Calculated properties

When CuNi(SeO3)2 (P21/c, no. 14) is calculated with r2SCAN+U, the volume is 11.3 Å³ per atom.

We ran r2SCAN on V2ReOs2Al (P-3m1, no. 164) and found that its volume is 13.6 Å³ per atom.

When RbCuZnS2 (I4/m, no. 87) is calculated with r2SCAN, the volume is 22.8 Å³ per atom.

We ran r2SCAN+rVV10 on Ag5AsS4Br2 (Amm2, no. 38) and found that its volume is 22.6 Å³ per atom.